formula	space group	case	observed	theory	E_vac − E_VBM [eV]
(10-10) wurtzite zinc telluride surface	P63mc, hexagonal	3.7 Å slab	ZnTe (cubic): ionisation energy 5.76 eV (298 K, photoelectric threshold)	PBEsol	5.38